Compound; Functional; Result
TiO2 (101) [I41/amd] on a trigonal SnS2 (0001) substrate; r2SCAN+rVV10 with HSE06 band edges; "valence-band offset (TiO2 minus SnS2) -1.15 eV; conduction-band offset (TiO2 minus SnS2) 0.155 eV"
monoclinic InTaO4 (110) on a tetragonal CuAlS2 (110) substrate; r2SCAN+rVV10 with HSE06 band edges; "valence-band offset (InTaO4 minus CuAlS2) -3.42 eV; conduction-band offset (InTaO4 minus CuAlS2) -1.20 eV"
cubic Si (100) on a rhombohedral RbLaO2 (10-14) substrate; r2SCAN+rVV10 with HSE06 band edges; "valence-band offset (Si minus RbLaO2) 3.00 eV; conduction-band offset (Si minus RbLaO2) -0.632 eV"
cubic LiF (100) on a cubic BaF2 (110) substrate; r2SCAN+rVV10 with HSE06 band edges; "valence-band offset (LiF minus BaF2) -0.243 eV; conduction-band offset (LiF minus BaF2) 2.77 eV"
hexagonal GaS (0001) on a cubic HfO2 (111) substrate; r2SCAN+rVV10 with HSE06 band edges; "valence-band offset (GaS minus HfO2) 1.22 eV; conduction-band offset (GaS minus HfO2) -1.93 eV"
P63/mmc WS2(0001) on P63/mmc GaS(0001); r2SCAN+rVV10 with HSE06 band edges; "valence-band offset (WS2 minus GaS) 0.765 eV; conduction-band offset (WS2 minus GaS) -0.00910 eV"
hexagonal AlN (10-10) on a tetragonal CsAgO (101) substrate, coincidence cell 3; r2SCAN+rVV10 with HSE06 band edges; "valence-band offset (AlN minus CsAgO) -0.835 eV; conduction-band offset (AlN minus CsAgO) 2.08 eV"
orthorhombic CaSO4 (010) on a monoclinic ScTaO4 (010) substrate; r2SCAN+rVV10 with HSE06 band edges; "valence-band offset (CaSO4 minus ScTaO4) -0.624 eV; conduction-band offset (CaSO4 minus ScTaO4) 1.80 eV"
orthorhombic SrSnO3 (001) on a tetragonal CuInSe2 (110) substrate; r2SCAN+rVV10 with HSE06 band edges; "valence-band offset (SrSnO3 minus CuInSe2) -2.45 eV; conduction-band offset (SrSnO3 minus CuInSe2) 0.381 eV"
cubic CaS (100) on an orthorhombic Sb2Se3 (100) substrate; r2SCAN+rVV10 with HSE06 band edges; "valence-band offset (CaS minus Sb2Se3) -0.0905 eV; conduction-band offset (CaS minus Sb2Se3) 1.96 eV"
cubic ZnGa2O4 (110) on a cubic Ge (110) substrate, coincidence cell 2; r2SCAN+rVV10 with HSE06 band edges; "valence-band offset (ZnGa2O4 minus Ge) -3.78 eV; conduction-band offset (ZnGa2O4 minus Ge) -0.0288 eV"
cubic K3OI (100) on a tetragonal Ca4As2O (001) substrate; r2SCAN+rVV10 with HSE06 band edges; "valence-band offset (K3OI minus Ca4As2O) -1.72 eV; conduction-band offset (K3OI minus Ca4As2O) -1.22 eV"